At the SCAN level, Ba2CdGeO5 in No. 25 shows a density of states within about 0.2 eV of the Fermi energy of 0.149 states/eV per atom. According to PBEsol, ordered Sc0.625In0.25Ga0.125N in No. 8 has a mh* (harmonic average over directions) of 0.759 m_e.